First-principles data

We ran RPBE on rescaled rev-vdW-DF2 geometries on a single Zr dopant replacing a host atom 0.3 Å under the Ru(10$\bar{1}$1) surface (remark: the same calculation in rev-vdW-DF2 missed its lab check on pure metals) and found that its energy to replace one ruthenium atom with zirconium using the elemental solids as reservoirs is -1.34 eV and its E$_{segr}$ from a like site at 4.4 Å depth to this site (negative if exothermic) is -0.95 eV.

When S in place of one Ti atom 1.3 Å below the Si-terminated C49-TiSi2(021) surface (axes a < c < b, S relaxes off the site) is calculated with RPBE on rescaled rev-vdW-DF2 geometries (remark: the same calculation in rev-vdW-DF2 missed its lab check on pure metals; the real surface would probably be partly covered by its own adatoms; metastable, as the impurity lies lower away from the site), the formation energy of substitutional S on the Ti site relative to H$_2$S(g) − H$_2$(g) and Ti(s) is 2.35 eV.

When Li on W's site in amorphous Ni55W45 (mean over sites) is calculated with r2SCAN meta-GGA (remark: not checked against measurements; a learned potential made the glass; only 1 site gave a value), the formation energy of the substitutional atom, bulk Li and W references is 1.02 eV.

We ran BEEF-vdW on rescaled rev-vdW-DF2 geometries on Sc in place of one Al atom 4.3 Å below the Al/Rh-terminated RhAl(110) surface (remark: the same calculation in rev-vdW-DF2 missed its lab check on pure metals) and found that its energy to replace one aluminum atom with scandium using the elemental solids as reservoirs is 0.12 eV.

When stepped Mo(321) with one Mo atom at a depth of 2.3 Å replaced by Nb is calculated with r2SCAN+rVV10 on rescaled rev-vdW-DF2 geometries (remark: the same calculation in rev-vdW-DF2 missed its lab check on pure metals), the energy to replace one molybdenum atom with niobium using the elemental solids as reservoirs is -0.42 eV and the E$_{segr}$ from a like site at 4.0 Å depth to this site (negative if exothermic) is -0.01 eV.

When Mg on Ta's site in amorphous Ir45Ta55 (mean over sites) is calculated with RPBE on r2SCAN geometries (remark: not checked against measurements; a learned potential made the glass; only 2 sites gave a value), the formation energy of the substitutional atom, bulk Mg and Ta references is 0.92 eV.

When Zr in place of one Cu atom 2.5 Å below the Cu(110) surface is calculated with rev-vdW-DF2 (remark: this method missed its lab check on pure metals), the energy to replace one copper atom with zirconium using the elemental solids as reservoirs is 0.16 eV and the E$_{segr}$ from a like site at 3.7 Å depth to this site (negative if exothermic) is -0.28 eV.

When substitutional Sc at the Mo site 1.5 Å below the Si-terminated Mo$_3$Si(110) surface is calculated with RPBE on rescaled rev-vdW-DF2 geometries (remark: the same calculation in rev-vdW-DF2 missed its lab check on pure metals), the energy to replace one molybdenum atom with scandium using the elemental solids as reservoirs is 0.10 eV and the E$_{segr}$ from a like site at 4.1 Å depth to this site (negative if exothermic) is -0.01 eV.